Simulation summary

When hexagonal CrSi2 is calculated with HSE06, the HSE06 BTE lattice thermal conductivity κ_L in the best-conducting direction at 300 K is 34.68 W m⁻¹ K⁻¹. We ran HSE06 on double perovskite Sr2ScTaO6 in P21/c, No. 14 and found that its theoretical bandgap energy is 5.12 eV. We ran Meep, on r2SCAN with the gap of HSE06 on Rb3Ag2F6 in C2/c, No. 15 and found that its polarization extinction ratio (PER) of the wire grid at 365 nm is 0.1 dB and its optical transmission through the wire-grid polarizer (WGP) at 365 nm is 96 %. When MgCd4Se5 in I-4, No. 82 is calculated with r2SCAN, the theoretical Kane parameter E_p for the transition across the lowest direct bandgap is 10.07 eV.